{"formula": "ScInTe3", "sg": "Cmc21", "case": "-3% uniaxial strain along [100]", "xc": "r²SCAN+D3(BJ)", "average volume per atom [Å³ per atom]": 32.6}